Calculated properties

At the DFT-r2SCAN level, CaCN2 (R-3m) shows a density ρ of 2.30 g/cm^3, a ΔE vs. competing phases of -453 meV atom⁻¹ and a cohesive energy of 5.84 eV per atom. Measurements on CaCN2 (R-3m) find a density of 2.29 g/cm³ (given as specific gravity). At the DFT-r2SCAN level, Zr2ZnAl3 (R-3m, no. 166) shows a density ρ of 5.27 g/cm^3, a ΔE vs. competing phases of -20 meV atom⁻¹, a cohesive energy of 4.52 eV per atom and a density of states at the Fermi energy of 0.42 per eV per atom. At the DFT-HSE06 level, RuPS (P21/c, no. 14) shows a calculated smallest direct band-gap energy E_g,dir of 1.83 eV. At the r2SCAN+rVV10 level, Zr2SnN (P63/mmc, no. 194) shows a cell volume per atom of 17.1 Å³ per atom. At the DFT-r2SCAN level, LaMgPd (P-62m, no. 189) shows a minimum over directions of the r2SCAN phonon-limited resistivity ρ at 300 K of 48.49 μΩ cm. According to DFT-PBEsol, Sc2BeB2C (P-6m2, no. 187) has an electrical resistivity at 300 K of 10.5 μΩ cm. According to DFT-r2SCAN, Hg3SbS4Cl (P63mc, no. 186) has a formation energy per atom of -0.36 eV per atom. According to vdW-DF3-opt2, LiW2N4H3 (P3m1) has a formation energy per atom of -0.63 eV per atom.